Simulation summary

TASK predicts that V_O near the a-La₂O₃/a-SiO₂ interface (a-La₂O₃ side of interface 1, d = 0.5 Å) (remark: one site in one model; a metastable level in HSE06; a nearby site is lower; a lower state of another sort isn't counted; includes a wider rearrangement of the stack; a lower structure may be missing; the same calculation in HSE06 missed its lab check) has a (+2/+1) charge transition level above the VBM of amorphous La₂O₃ of 3.46 eV.